Computed values

formula & space group & case & functional & calculated energy gap [eV] \\
\hline
orthorhombic lead telluride PbTe2 (001) & Pnnm, no. 58 & 9.5 Å thin film & HISS+SOC & 0.56 \\